DFT results

r2SCAN+rVV10 gives Sr2Ag2BiAs in P-6m2, #187 an energy of formation of -0.78 eV/atom.
r2SCAN+rVV10 gives C10H18CoN2O8 in P2_1/c, #14 an energy of formation of -0.52 eV/atom.
r2SCAN gives Ca8Ag2Al in C2/m, #12 an energy of formation of -0.12 eV/atom.
r2SCAN gives Hf2TiCo2Si3 in Cmcm, #63 an energy of formation of -0.79 eV/atom.
r2SCAN gives TaCu2Zn3 in P4/mmm, #123 an energy of formation of -0.09 eV/atom.
r2SCAN gives Pt4Ag2Au5 in P-1, #2 an energy of formation of -0.02 eV/atom.
r2SCAN+U gives Ac2AgNiO6 in P2_1/c, #14 an energy of formation of -2.20 eV/atom.
r2SCAN predicts that TaNbPd in I4mm, #107 has an energy of formation of -0.22 eV/atom.